Simulation summary

According to r2SCAN+U, Ra₃CoO₄ (C2/c) (remark: the magnetic order is undecided) has a net moment of 0.38 μB/atom.